Formula	Symmetry	Case	Theory	Result	measured
tetragonal V₄Hf₃O₁₆	P4̄m2	no spin	r2SCAN+U	D_calc 5.84 g/cm³	-
cubic Zn₃Ag₄Mg	Im3̄m	-	r2SCAN, from the Fermi surface	direction-averaged plasma frequency 8.74 eV	-
rhombohedral Pd₃Co₂	R3̄m	-	r²SCAN	G 68 GPa; Young's modulus E 182 GPa	-
thortveitite-type indium pyrosilicate	-	temperature: 300	r²SCAN	r2SCAN-BTE phonon thermal conductivity at 300 K, maximised over all directions 10.94 W/(m·K); r2SCAN-BTE orientationally averaged lattice thermal conductivity at 300 K in the isotopically pure limit 9.39 W/(m·K); four-phonon (4ph) share of scattering among the phonons responsible for heat transport at 300 K from the Peierls–Boltzmann equation in r2SCAN 10.9 %; phonon mean free path at which the normalized cumulative κ_L reaches 0.5 (BTE with r2SCAN, T = 300 K) 57.0 nm; κ_L along a at 300 K (BTE, r2SCAN) 9.11 W/(m·K); lattice contribution to the thermal conductivity along b at 300 K (Boltzmann transport, r2SCAN meta-GGA) 8.12 W/(m·K)	-
monoclinic Mo₄Lu₂O₁₅	P2₁/c	-	AMSET without the carriers' screening of phonons (r2SCAN's bands fitted to HSE06's, with spin-orbit coupling)	polar optical phonon (POP) fraction of intrinsic electron scattering at 900 K 98 %; AMSET peak σS² along the most favourable axis divided by σS² along the least favourable axis at equal n-type doping and 900 K 1.4; (S²σ)_max along the best-performing axis (n-type, T = 900 K, AMSET) 0.2 μW/(cm K²); σ (AMSET, n_e = 10¹⁹ cm⁻³, T = 900 K) 0.00 S/cm; AMSET carrier mobility at an n-type doping level of 10¹⁹ cm⁻³ and T = 900 K 0.0 cm²/(V s)	-
(110) cubic TaMnTe surface	F4̄3m	no spin	r2SCAN+rVV10	electron work function 3.94 eV	-
hexagonal Re₈WC	P6̄m2	-	r²SCAN	D_calc 20.11 g/cm³; energy relative to competing phases 79 meV/atom; cohesive energy per atom 7.55 eV per atom; N(E_F) 0.63 per eV per atom	-
tetragonal Pt₂OS	P4̄m2	-	r²SCAN	formation energy from the elements -0.53 eV per atom	-
hexagonal zinc monoxide	P6₃mc	-	r²SCAN	G 42 GPa; Young's modulus E 114 GPa	ZnO (wurtzite, P63mc): Young's modulus 124 GPa (Voigt average from measured single-crystal stiffnesses); ZnO (zincite, P63mc): shear modulus 44.2 GPa (polycrystal, 298 K, 99% dense, ultrasonic interferometry)
Pt2GeTe	Pmc21	-	r2SCAN, with independent particles	extinction coefficient k of the film at 193 nm 2.03; thin-film refractive index (n) at λ = 193 nm 1.62; film thickness required to reach an optical density of 3 at 193 nm 53 nm	-
aluminium antimonide	-	-	HSE	net magnetic moment μ 0.00 μ_B/atom	-
NaGdMnTiO6	Pc	-	r²SCAN	formation energy from the elements -2.89 eV per atom	-
orthorhombic magnesium metaniobate	Pbcn	-	HSE	net magnetic moment μ 0.00 μ_B/atom	-
(010) orthorhombic iron diarsenide surface	Pnnm	no spin	r²SCAN	valence band maximum below the vacuum level 5.15 eV	-
BaSr2(AsO4)2	R-3m	(11-23) surface	r²SCAN	surface formation energy 0.76 J m⁻²	-
Ag3Cu3Ta2Te8	R3m	-	HSE	computed direct band gap 1.95 eV	-